Crystal	Space group	expt.	Functional	Result
tetragonal La1 Ni1 Si1	P4/nmm	-	r²SCAN+rVV10	ρ_calc 6.30 g/cm³; E_compound − E_competing phases -8 meV/atom; atomization energy per atom 5.38 eV atom⁻¹; N(EF) 0.68 per eV per atom
trigonal Ba1 Ga1 H1 Sn1	P3m1	-	r2SCAN	ρ_calc 5.59 g/cm³; E_compound − E_competing phases -16 meV/atom; atomization energy per atom 3.24 eV atom⁻¹
cadmium thiogallate (CdGa2S4)	-	density 4.03 g/cm³ (defect chalcopyrite)	r²SCAN+rVV10	ρ_calc 4.03 g/cm³; E_compound − E_competing phases -30 meV/atom; atomization energy per atom 3.66 eV atom⁻¹
PrSmThAl4	Imm2	-	r2SCAN	ρ_calc 5.75 g/cm³; E_compound − E_competing phases 47 meV/atom; N(EF) 0.50 per eV per atom
cubic Re1 Rh1 Zr2	Fm-3m	-	r²SCAN+rVV10	ρ_calc 11.16 g/cm³; E_compound − E_competing phases 38 meV/atom; atomization energy per atom 7.05 eV atom⁻¹; N(EF) 0.26 per eV per atom
P-phase NaNbO3	Pbcm	density 4.55 g/cm³ (orthorhombic)	r2SCAN	ρ_calc 4.59 g/cm³; E_compound − E_competing phases -50 meV/atom; atomization energy per atom 5.95 eV atom⁻¹
rhombohedral sodium lutetium sulfide (NaLuS2)	R-3m	-	r2SCAN	ρ_calc 5.03 g/cm³; E_compound − E_competing phases -176 meV/atom; atomization energy per atom 4.92 eV atom⁻¹
hexagonal Au1 Cu4 O10 Sc5	P63/mmc	-	HSE06	ρ_calc 5.33 g/cm³; E_compound − E_competing phases 34 meV/atom